Q: What does DD-PBE0 on HSE06 geometries give for a C–Ca defect pair (C_{O}–Ca_{Zr}) in monoclinic ZrO2 (P2_1/c) (charge -1, spin 1/2, on the O site with 3 Zr at a mean 2.09 Å, about C1 symmetry, nucleus: Zr with 7 O at 2.05 to 2.27 Å, 3.13 Å from the atom with the most spin) (remark: the isotropic part is numerically unsure by about 3 MHz; the isotropic part lacks core polarization)?
A: The isotropic ⁹¹Zr hyperfine coupling a is -16.2 MHz.

Task: estimate the DFT-r2SCAN result for an In atom (bonded to 5 O; 3.01 Å from the defect) at an O vacancy (charge 0; the missing O was bonded to 3 In; nearest metals In at 1.7 Å, In at 2.3 Å, In at 2.5 Å, In at 3.0 Å and In at 3.2 Å) in a-InZnO (In:Zn = 2:1) (remark: such values missed their lab check, which had only other elements; a learned potential made the glass; the structure isn't a minimum in HSE06).
Answer: quadrupole coupling C_Q of ¹¹⁵In 117 MHz and field-gradient asymmetry η 0.34

Task: estimate the DFT-r2SCAN result for a-Al2O3/a-Si3N4 interface with a nearby nitrogen vacancy (1.2 Å from interface 2 in a-Si3N4, coordinated by 3 Si) (remark: one site in one model; shallow levels aren't counted; the defect moves or rebonds away from this site).
Answer: stable charge with the Fermi level at the VBM of amorphous Si3N4 1 e and stable charge with the Fermi level at the CBM of amorphous Si3N4 -1 e

Task: estimate the r2SCAN+rVV10 result for a surface O atom (bonded to H and Hf, and to Si of the adsorbate; 0.3 Å above the adsorbate-free surface's top heavy atom) beside intact adsorbed SiMeCl3 on surface-hydroxylated m-HfO2(-111) (2.3 OH_t and 2.3 OH_br per nm²) (areal coverage of 0.76 per square nanometer) (remark: at best metastable, as a reacted form is lower).
Answer: bond length O-H 0.97 Å, bond length O-Hf 2.31 Å and bond length O-Si (to the adsorbate) 1.71 Å

Q: What does r2SCAN with HSE06 band edges give for Nb at the Li position in ferroelectric TaLiO3 (remark: less sure for a partly filled d or f shell; an unsure finite-size correction; the host's gap is unsure)?
A: The transition level above valence band (+4/+3) is 3.86 eV and the transition level below conduction band (+4/+3) is 1.58 eV.

Q: What does ωB97M-V/C-PCM//B3LYP-D4 give for aqueous Si-O scission with HF as the etching species (Si(OH)2F-OSi(OH)3 cluster for SiO2) (1 extra explicit H2O, etchant concentration 1 mol/L, stepwise via adduct) (remark: this method missed its lab check)?
A: The Gibbs energy barrier at 25 °C (largest rise from the reactants or any minimum reached first) is 61.1 kJ/mol and the log10 of the Eyring rate per bond in s⁻¹ (25 °C, 1 mol/L of etchant) is 2.1.

Q: What does PBE0-D3(BJ) on a saddle from the learned potential OrbMol-v2 give for the vapor-phase ligand metathesis of VCl4 with AlI3 giving VCl3I and AlClI2 (remark: not checked against measurements; DFT didn't confirm this saddle)?
A: The transition-state electronic energy relative to the separated reactants (doublet path) is -52.8 kJ/mol.

Task: estimate the LAK on r2SCAN geometries result for an O atom (bonded to 3 Ga; 2.59 Å from the defect) at an O vacancy holding one H (charge +1; as H on metal; the missing O was bonded to 2 In and 2 Ga; nearest metals In at 2.1 Å, Ga at 2.2 Å, Ga at 2.4 Å, In at 2.5 Å and Zn at 2.9 Å) in amorphous In-Ga-Zn oxide (In:Ga:Zn = 2:3:1) (remark: such values missed their lab check; a learned potential made the glass).
Answer: quadrupole coupling C_Q of ¹⁷O 4.99 MHz

Q: What does HISS give for Si on Hf's site near the interface of amorphous HfO2 on amorphous In3GaZn2O8 (0.2 Å into the amorphous In3GaZn2O8 from interface 1, at a site bonded to 6 O, Fermi level at the VBM of amorphous In3GaZn2O8, against Si and hcp Hf) (remark: one site in one model; a hybrid's energy for a metal is a doubtful reference; not checked against measurements)?
A: The formation energy (charge +1) is 1.93 eV.

Q: What does RPBE ΔSCF on r2SCAN+rVV10 geometries give for a Cl atom (bonded to W; Cl-W 2.26 Å) of intact adsorbed WOCl4 on O-covered Ir(111) (0.25 ML, fcc sites, 2×2) (areal coverage of 0.98 per square nanometer) (remark: its lab check passed, but had no case like this; partly dissociated, with a bond stretched by over 18%; at best metastable, as a reacted form is lower; a bond of the surface opens)?
A: The core-level Cl 2p3/2 binding energy (from the Fermi level, calibrated to one measured line) is 198.26 eV.

Task: estimate the DFT-r2SCAN result for a N–vacancy defect pair (N_{i}–V_{Ti}) in Ti5Si3 (P6_3/mcm) (Ti vacancy on the 4d site) (remark: not checked against measurements; a lower pair with a displaced host atom isn't counted; only metastable, as the same atoms are lower as a pair).
Answer: formation energy relative to that of N's most stable site (extreme Ti-rich limit, where a native defect costs no energy) 7.16 eV, formation energy relative to that of N's most stable site (extreme Si-rich limit, where a native defect costs no energy) 5.59 eV and formation energy relative to that of N's most stable site (chemical potentials midway between their two extremes) 6.38 eV

Q: What does LC-ωPBE-D3(BJ)/SMD//B3LYP-D4 give for aqueous-phase Zr–O bond scission via O-attack of NH2OH on the ZrO2 model cluster Zr(OH)3-OZr(OH)3 (1 M etchant, 3 more waters treated explicitly, bond from the metal to the incoming group forms first) (remark: this method missed its lab check; the metal has fewer neighbors than in many solids, so may react far more easily than its film; the metal may hold too few waters; ωB97M-V's barriers on metals are below measured ones; forms with a further bridge, which can be much lower, were left out)?
A: The Gibbs energy barrier at 25 °C (largest rise from the reactants or any minimum reached first) is 50.7 kJ/mol and the log10 of the Eyring rate per bond in s⁻¹ (25 °C, 1 mol/L of etchant) is 3.9.

Q: What does HSE06 on r2SCAN geometries give for an In atom (bonded to 4 O at 2.04 to 2.11 Å) in a-InGaO (In:Ga = 1:1) (pristine, quenched model 7) (remark: such values missed their lab check, which had only other elements; a learned potential made the glass)?
A: The quadrupole coupling C_Q of ¹¹⁵In is -344 MHz.

Task: estimate the DFT-PBEsol result for the perovskite polymorph of PbTiO3 ((110)-oriented Pm film, misfit strain u_m = -2%, pseudocubic lattice vectors ordered a ≤ b) (remark: not checked against measurements).
Answer: mean polar displacement of Ti along a 0.060 Å, mean polar displacement of Ti along b 0.260 Å and mean polar displacement of Ti along c 0.000 Å

Task: estimate the HSE06 ΔSCF on r2SCAN geometries result for an In atom (neighbours O at 2.02, 2.14, 2.19, 2.22 and 2.26 Å; nearest metal In at 3.18 Å) in amorphous In-Ga oxide (In:Ga = 3:1) (defect-free, quenched sample 6) (remark: not checked against measurements; a learned potential made the glass).
Answer: core-level In 3d binding-energy shift (relative to its element's mean in the defect-free film) 0.34 eV

Task: estimate the LAK on r2SCAN geometries result for an O atom (bonded to 3 Zn; to 1 Ga and 3 Zn without the defect; 2.87 Å from the defect) at an O vacancy with one H 3.0 Å away (charge -1; as H on metal; the missing O was bonded to 2 Ga and 2 Zn; the metals nearest to the vacant site are Ga at 1.1 Å, Ga at 1.7 Å, Zn at 2.5 Å, Ga at 3.2 Å and Zn at 3.4 Å) in a-GaZnO (Ga:Zn = 2:1) (remark: such values missed their lab check; a learned potential made the glass; metals trap two of the electrons; includes a lasting rearrangement of the glass).
Answer: quadrupole coupling C_Q of ¹⁷O 3.68 MHz

Q: What does LAK on r2SCAN geometries give for an O atom (bonded to 1 Ga and 2 Zn; 1.84 Å from the defect) at interstitial H (charge -1; as a hydroxyl; nearest metals Zn at 2.4 Å, Zn at 2.5 Å, Zn at 2.5 Å, Zn at 2.6 Å and Ga at 2.8 Å) in a-GaZnO (Ga:Zn = 1:5) (remark: such values missed their lab check; a learned potential made the glass; metals trap two of the electrons, and in HSE06 such forms are almost never as stable as charge +1; includes a lasting rearrangement of the glass)?
A: The quadrupole coupling C_Q of ¹⁷O is 4.68 MHz.

Q: What does LDA on r2SCAN+rVV10 geometries give for a free-standing (0001) film of 6 cation layers cut from wurtzite (P63mc) ZnO (2×2 cell, with 4 × (F⁻ added on the positive face and H⁺ added on the negative face) per 36 Å² cell) (remark: not checked against measurements; the relaxation didn't fully converge; unsure, as the film's gap is nearly or fully closed in r2SCAN+rVV10; without spin, though a triplet is lower in r2SCAN+rVV10; includes the effect of the field from its faces' net charge)?
A: The excess energy per surface area (mean of both faces, relative to the crystal and free HF at 0 K) is 0.901 J/m² and the energy relative to the bulk wurtzite (P63mc) phase and free HF at 0 K is 169.5 meV per cation.

Task: estimate the BEEF-vdW on rev-vdW-DF2 geometries result for an ordered monolayer of the phosphonic acid C18H39O3P (R-PO(OH)2 → RPO3H* + ½ H2, R = octadecyl) on bare (100) surface of ZrN (molecular coverage 3.18 nm⁻², 1 per periodic cell) (remark: this kind of calculation missed its lab check; such changes were mostly too negative).
Answer: change in work function on coating 0.22 eV

Task: estimate the result of a mean-field microkinetic model on optB88-vdW//rev-vdW-DF2 (worse than guessing on published processes) for AB-type thermal ALD of TiSi (A = TiCl4, B = SiH2I2) on Si-terminated TiSi(210) (lattice constants b < c < a) (doses: 10 Pa for 2 s then 100 Pa for 10 s, with 5 s purges) (remark: this model missed its lab check; some by-products' volatility is assumed; self-limited growth, off the film's composition).
Answer: net Si growth per cycle (400 °C) 2.2 atoms/nm² and net Ti growth per cycle (400 °C) 1.1 atoms/nm²

Task: estimate the harmonic transition-state theory on r2SCAN+rVV10//rev-vdW-DF2 result for the reaction Al(N(CH3)2)(iPr-amd)* → Al(iPr-amd)* + N(CH3)2* on Al-terminated Ni2Al3(10-11) (iPr-amd: N,N'-diisopropylacetamidinate) (remark: the same calculation in rev-vdW-DF2 missed its lab check on barriers).
Answer: log10 of the forward rate constant in s⁻¹ (200 °C) 3.6, log10 of the forward rate constant in s⁻¹ (300 °C) 5.2, log10 of the forward rate constant in s⁻¹ (400 °C) 6.3 and log10 of the backward rate constant in s⁻¹ (300 °C, per site at unit coverages) 5.6

Q: What does r2SCAN+rVV10 give for one N2 molecule in InGaZnO4 in the amorphous state (transition state at a single cell's bottleneck: centre to nearest atom of the empty glass 1.25 Å, shortest guest–glass separation N···O 2.21 Å) (remark: a learned potential made the glass; bonds of the glass change; what the saddle joins is unconfirmed; the barrier is only a lower bound for its path; a lower path may be missing)?
A: The harmonic wavenumber of the guest with the glass held still (highest mode) is 2370 cm-1, the harmonic wavenumber of the guest with the glass held still (2nd highest mode) is 380 cm-1, the harmonic wavenumber of the guest with the glass held still (3rd highest mode) is 320 cm-1, the harmonic wavenumber of the guest with the glass held still (4th highest mode) is 190 cm-1 and the harmonic wavenumber of the guest with the glass held still (5th highest mode) is 110 cm-1.

Task: estimate the r2SCAN on HSE06 geometries result for Ru at the Ti position in rutile (TiO2) (charge +1, spin 3/2, about D2h symmetry, nucleus: Ti with 6 O at 1.90 to 2.00 Å, 3.01 Å from the atom with the most spin, mean of 2 alike).
Answer: net spin on the atom (in its Voronoi cell) 0.005 electrons

Q: What does rev-vdW-DF2 give for the band of the bend of CH bonded to two C and Co (mixed with the C-C stretch of CH bonded to two C and Co; the highest in wavenumber of 6 such; 2 modes per cell) at the reacting site after the step CoCp(CO)2 → Co(C5H5)(CO)* + CO* on bare Mo(110) (1.1 nm² cell) (remark: such values missed their lab check in r2SCAN+rVV10; the product may have lower forms)?
A: The harmonic wavenumber (intensity-weighted mean) is 1394 cm-1.

Task: estimate the RPBE result for a single Si atom adsorbed on Fe(100) (remark: the same calculation in r2SCAN+rVV10 missed its lab check on barriers).
Answer: hopping diffusion barrier in the easiest direction 0.949 eV and barrier for exchange with a surface atom 0.697 eV

Q: What does r2SCAN ΔSCF give for the metal atom (of those within 4 Å) whose 1s level changes most at interstitial H (charge +1) in amorphous In-Ga-Zn oxide (In:Ga:Zn = 3:1:2) (remark: not checked against measurements; a learned potential made the glass; some sites aren't minima in HSE06; some sites include a lasting rearrangement of the glass)?
A: The scatter (1σ) of the core-level Ga 2p binding-energy shift (over 7 sites where that is Ga) is 0.35 eV and the scatter (1σ) of the core-level In 3d binding-energy shift (over 11 sites where that is In) is 0.25 eV.

Q: What does ωB97X-D3(BJ) give for the vapor-phase ligand metathesis of GeH2Cl2 with AlH3 giving GeH3Cl and AlH2Cl?
A: The activation entropy at 298 K and 1 bar (from separated reactants, singlet path) is -143.7 J/(mol K) and the zero-point contribution to the activation enthalpy (from separated reactants, singlet path) is 10.2 kJ/mol.

Task: estimate the r2SCAN+rVV10 result for the band of the O-H stretch of hydrogen-bonded OH bonded to two Al (the higher in wavenumber of 2 such; one mode per cell) at the reacting site before the step O-SiMe3* + ZnEt2 → O-ZnEt* + SiMe3Et (earlier: SiMe3(NMe2) binds at O-H and loses NMe2 as HNMe2) on hydroxylated α-Al2O3(0001), with 15.3 bridging OH per nm² (1.4 nm² cell) (remark: not checked against measurements).
Answer: infrared intensity (per cell, field normal to the surface) 140 km/mol

Q: What does DD-RSH-CAM give for Ca at the Al position in Al7GaN8 (Cm) (alloy with ordered site occupancy, 2a crystallographic site with 4 adjacent nitrogen atoms, 1.90 Å away on average) (remark: a lower state may be missing; a further charge may be stable; this method missed its lab check)?
A: The lowest stable charge is -1 e.

Q: What does r2SCAN+rVV10 give for wz-AlN:Sr,Ge with 12.5% Sr and 12.5% Ge as percentages of all cation sites (no applied stress, one quasirandom Al36Sr6Ge6N48 supercell, single-domain homogeneous reversal by way of the h-BN-type structure)?
A: The volume per cation site (at the transition state) is 21.94 Å³, the c/a ratio (at the transition state) is 1.277 and the calculated band gap (at the transition state) is 1.8 eV.

Task: estimate the DD-RSH-CAM result for Pb on Mg's site in MgZnO2 (Pmc21) (an ordered alloy).
Answer: zero phonon line (hole capture at charge +1) 2.88 eV, relaxation energy (hole capture at charge +1) 1.19 eV, mean phonon energy (hole capture at charge +1) 65 meV, lower bound on the Huang Rhys factor (hole capture at charge +1) 18.4, classical barrier to nonradiative capture (hole capture at charge +1) 0.60 eV and emission peak if radiative (hole capture at charge +1) 1.69 eV

Task: estimate the HSE06 on r2SCAN geometries result for a Ga atom (bonded to 4 O at 1.79 to 1.87 Å) in a-InGaO (In:Ga = 1:2) (pristine, quenched model 4) (remark: such values missed their lab check; a learned potential made the glass).
Answer: quadrupole coupling C_Q of ⁷¹Ga -19.7 MHz